Computed values

Compound, Space group, Method, Result
Sc2RhSi3, #194, DFT (r2SCAN), mean interband ε″ (800–2500 nm) 25
K2CdNp3O12, #2, r²SCAN+U, K 3p PDOS per atom integrated over occupied states 6.0; centroid of the occupied K 3p PDOS (E_VBM = 0) -12.47 eV; Cd 4d PDOS per atom integrated over occupied states 9.9; centroid of the occupied Cd 4d PDOS (E_VBM = 0) -6.53 eV; Np 6d PDOS per atom integrated over occupied states 1.7; centroid of the occupied Np 6d PDOS (E_VBM = 0) -3.38 eV
Rb3SI, #62, r²SCAN+rVV10, magnitude of CQ(I) 55.9 MHz; frequency of the uppermost I NQR line 15.0 MHz
K3NaS2, Ibam, r²SCAN+rVV10 shifted to the HSE06 gap, na(589 nm) 1.89; refractive index nb at 589 nm 1.89; c-axis refractive index at 589 nm 1.87
ScZrPt2, #63, DFT (r2SCAN), interband ε2 at 3 eV 8.2; interband ε2 at 5 eV 14
Ba2ZnF7, C2/c, DFT (r2SCAN), worst-axis resistivity scaling figure of merit ρ0 × λ 174 ×10⁻¹⁶ Ω m²; spin polarisation of the current -100 %
K6InSb3, #1, r²SCAN+rVV10, cell volume per atom 40.1 Å³ per atom
CaFeOSe, #62, DFT (r2SCAN), incompressibility 65 GPa
Ni2CuZn, #8, DFT (r2SCAN), formation energy per atom -0.07 eV/atom
LaPmBr5, P21/m, r²SCAN+rVV10, electron DOS effective mass 2.9 m_e; NC (300 K) 1.2e+20 cm^-3; energy separation to the next conduction band of the same spin 0.01 eV; hole mass 11 m_e; hole density-of-states effective mass 9.5 m_e; 300 K effective density of valence-band states NV 7.3e+20 cm^-3
MnNbS5, #11, r²SCAN+rVV10, Bader volume averaged over Mn sites 9.2 Å3; Bader volume averaged over Nb sites 11.7 Å3; Bader volume averaged over S sites 22.7 Å3
Cs2AgPdF6, #225, DFT (r2SCAN), calculated Eg 0.00 eV
TlPuCl6, R-3, r²SCAN+U, Pu local moment 3.34 Bohr magnetons; Cl local moment -0.08 Bohr magnetons
ThAu2, P6/mmm, DFT (r2SCAN), volume-normalised absorption cross-section of a small spherical particle in water over 400–700 nm 22 μm²/μm³; volume-normalised absorption cross-section of a small spherical particle in water over 700–1350 nm 5.2 μm²/μm³
BaSrGdNbO6, #2, DFT (r2SCAN), formation energy per atom -3.33 eV/atom
Ag3Au7Zn2, #10, DFT (r2SCAN), volume-normalised absorption cross-section of a small spherical particle in water over 400–700 nm 27 μm²/μm³; volume-normalised absorption cross-section of a small spherical particle in water over 700–1350 nm 1.9 μm²/μm³